organosilicate glass (SiCOH) with 25% of the bridging O atoms replaced by CH2 (Si32C16O48H32 supercell), one Ne atom, at the bottleneck window of one cell, a ring made up of 9 Si, 3 C and 6 O, centered 1 Å from the nearest atom of the guest-free glass, shortest contact r(Ne···H) = 2.08 Å
functional: r2SCAN+rVV10
remark: not checked against measurements; the glass is a bond-switching model
ETS − E_gas for permeation (TS: highest point of the easiest path through the glass, gas: free-gas reference state): 0.44 eV
migration barrier from the lowest-energy site to the highest saddle point on the most favorable path through the glass: 0.59 eV
zero-point energy correction to the permeation barrier: 0.02 eV

AlN in non-crystalline form, one He atom, passing through the bottleneck of one cell (ring of 4 Al and 4 N), centred 1.69 Å from the nearest atom of the undeformed glass, tightest contact He to Al at 1.82 Å
functional: r2SCAN+rVV10
remark: not checked against measurements; a learned potential made the glass
ETS − E_gas for permeation (TS: highest point of the easiest path through the glass, gas: free-gas reference state): 2.18 eV
migration barrier from the lowest-energy site to the highest saddle point on the most favorable path through the glass: 1.59 eV
zero-point energy correction to the permeation barrier: 0.09 eV

amorphous Si3N4, one Ne atom, at one cell's bottleneck, in a ring of 5 Si and 5 N atoms, centred 1.18 Å from the nearest atom of the undisturbed glass, closest contact Ne to N 2.20 Å
functional: rev-vdW-DF2 on r2SCAN+rVV10 geometries
remark: not checked against measurements; a learned potential made the glass; bonds of the glass change
ETS − E_gas for permeation (TS: highest point of the easiest path through the glass, gas: free-gas reference state): 4.39 eV
migration barrier from the lowest-energy site to the highest saddle point on the most favorable path through the glass: 3.96 eV

hydrogenated amorphous silicon carbide (SiC:H) with 42% H (modelled as Si40C44H60), one NO molecule, at one cell's bottleneck, centred 1.61 Å from the nearest atom of the undisturbed glass, closest contact N to H 1.92 Å
functional: rev-vdW-DF2 on r2SCAN+rVV10 geometries
remark: not checked against measurements; the glass is a bond-switching model; the search can miss sites where the gas takes an electron or reacts; for the intact gas, which may also react with the glass
ETS − E_gas for permeation (TS: highest point of the easiest path through the glass, gas: free-gas reference state): 0.82 eV
migration barrier from the lowest-energy site to the highest saddle point on the most favorable path through the glass: 1.02 eV

methyl-terminated OSG (SiCOH) with Me/Si ≈ 0.67 (Si27C18O45H54 cell), one H2O molecule, single-cell bottleneck, center-to-nearest-atom distance 1.61 Å in the pristine glass, closest approach 2.07 Å between H and O
functional: r2SCAN on r2SCAN+rVV10 geometries
remark: not checked against measurements; the glass is a bond-switching model; a lower path may be missing
ETS − E_gas for permeation (TS: highest point of the easiest path through the glass, gas: free-gas reference state): -0.01 eV
migration barrier from the lowest-energy site to the highest saddle point on the most favorable path through the glass: 0.29 eV

Si28B6P4O75 model of BPSG with three B and two P for every 14 Si, one Kr atom, at the bottleneck of one simulation cell, within a ring of 5 Si, 2 B and 7 O, centered 2.01 Å from the nearest atom of the unperturbed glass, shortest contact Kr···O 2.63 Å
functional: rev-vdW-DF2 on r2SCAN+rVV10 geometries
remark: not checked against measurements; the glass is a bond-switching model; bonds of the glass change; counted from a lower form of the glass
ETS − E_gas for permeation (TS: highest point of the easiest path through the glass, gas: free-gas reference state): 2.30 eV
migration barrier from the lowest-energy site to the highest saddle point on the most favorable path through the glass: 2.47 eV

hydrogenated amorphous silicon nitride (SiN:H) with 20% H (modelled as Si44N62H26), one CH4 molecule
functional: r2SCAN+rVV10
remark: not checked against measurements; the glass is a bond-switching model
median of ETS − E_gas for permeation over 5 cells (TS: highest point of the easiest path through the glass, gas: free-gas reference state): 3.77 eV
permeation activation energy EP including zero-point energy (highest point of the easiest path across the glass, gas-phase reference, 5-cell median): 3.96 eV
median of ETS − E_min for diffusion over 5 cells (TS: highest point of the easiest path through the glass, min: lowest-energy site): 3.38 eV
migration energy Em including zero-point energy (highest point of the easiest path across the glass, relative to the most stable site, 5-cell median): 3.44 eV

amorphous SiO2 of ordinary density, built by bond switching, one NH3 molecule
functional: PBE0-D3(BJ) on r2SCAN+rVV10 geometries
remark: not checked against measurements; the glass is a bond-switching model; in some cells a lower path may be missing
median of ETS − E_gas for permeation over 5 cells (TS: highest point of the easiest path through the glass, gas: free-gas reference state): 0.42 eV
median of ETS − E_min for diffusion over 5 cells (TS: highest point of the easiest path through the glass, min: lowest-energy site): 1.08 eV

silicon oxycarbide (amorphous, 9 at% C, 0 at% H, model formula Si42C10O64), one NO molecule, bottleneck of a single cell, ring of 6 Si + 1 C + 5 O, center 1.6 Å from nearest unperturbed host atom, min. contact O–O 2.27 Å
functional: PBE0-D3(BJ) on r2SCAN+rVV10 geometries
remark: not checked against measurements; the glass is a bond-switching model; the search can miss sites where the gas takes an electron or reacts
ETS − E_gas for permeation (TS: highest point of the easiest path through the glass, gas: free-gas reference state): 2.23 eV
migration barrier from the lowest-energy site to the highest saddle point on the most favorable path through the glass: 2.54 eV

amorphous SiOCN with 11 at.% H (Si40O40N18C10H14 model), one CH4 molecule, bottleneck of one supercell, Si9N6O3 ring, centered 1.74 Å from the nearest atom of the pristine host, shortest guest–host distance 1.84 Å for H···H
functional: r2SCAN+rVV10
remark: not checked against measurements; the glass is a bond-switching model
ETS − E_gas for permeation (TS: highest point of the easiest path through the glass, gas: free-gas reference state): 1.24 eV
migration barrier from the lowest-energy site to the highest saddle point on the most favorable path through the glass: 1.62 eV
zero-point energy correction to the permeation barrier: 0.13 eV

amorphous Si2N2O, one H2 molecule
functional: PBE0-D3(BJ) on r2SCAN+rVV10 geometries
remark: not checked against measurements; a learned potential made the glass
median of ETS − E_gas for permeation over 5 cells (TS: highest point of the easiest path through the glass, gas: free-gas reference state): 1.06 eV
median of ETS − E_min for diffusion over 5 cells (TS: highest point of the easiest path through the glass, min: lowest-energy site): 1.18 eV

hydrogenated amorphous silicon, with 10% H (modelled as H12Si108), one NH3 molecule, at one cell's bottleneck, in a ring of 10 Si atoms, centred 1.32 Å from the nearest atom of the undisturbed glass, closest contact H to H 1.62 Å
functional: r2SCAN on r2SCAN+rVV10 geometries
remark: not checked against measurements; a learned potential made the glass; for the intact gas, which may also react with the glass; a lower path may be missing
ETS − E_gas for permeation (TS: highest point of the easiest path through the glass, gas: free-gas reference state): 3.60 eV
migration barrier from the lowest-energy site to the highest saddle point on the most favorable path through the glass: 4.60 eV

MgSiO3 in non-crystalline form, one H2 molecule, at the bottleneck of one simulation cell, within a ring of 1 Mg, 4 Si and 5 O, centered 1.74 Å from the nearest atom of the unperturbed glass, shortest contact H···O 2.10 Å
functional: r2SCAN+rVV10
remark: not checked against measurements; a learned potential made the glass
ETS − E_gas for permeation (TS: highest point of the easiest path through the glass, gas: free-gas reference state): 1.31 eV
migration barrier from the lowest-energy site to the highest saddle point on the most favorable path through the glass: 1.45 eV
zero-point energy correction to the permeation barrier: 0.19 eV

Si4O5N2 in non-crystalline form, one CO molecule
functional: r2SCAN+rVV10
remark: not checked against measurements; a learned potential made the glass; for the intact gas, which may also react with the glass
median of ETS − E_gas for permeation over 5 cells (TS: highest point of the easiest path through the glass, gas: free-gas reference state): 1.54 eV
permeation activation energy EP including zero-point energy (highest point of the easiest path across the glass, gas-phase reference, 5-cell median): 1.60 eV

amorphous HfO2, one He atom, at one cell's bottleneck, in a ring of 4 Hf and 4 O atoms, centred 1.2 Å from the nearest atom of the undisturbed glass, closest contact He to Hf 2.06 Å
functional: r2SCAN on r2SCAN+rVV10 geometries
remark: not checked against measurements; a learned potential made the glass; bonds of the glass change
ETS − E_gas for permeation (TS: highest point of the easiest path through the glass, gas: free-gas reference state): 2.01 eV
migration barrier from the lowest-energy site to the highest saddle point on the most favorable path through the glass: 1.76 eV

hydrogenated a-C containing 36 atom % H (C96H54 supercell), one H2 molecule, bottleneck geometry for a single cell: centre to nearest atom of the empty glass 1.87 Å, shortest guest–glass separation H···H 1.81 Å
functional: rev-vdW-DF2 on r2SCAN+rVV10 geometries
remark: the same calculation in r2SCAN+rVV10 missed its lab check on average over such films; the glass is a bond-switching model
ETS − E_gas for permeation (TS: highest point of the easiest path through the glass, gas: free-gas reference state): 0.38 eV
migration barrier from the lowest-energy site to the highest saddle point on the most favorable path through the glass: 0.55 eV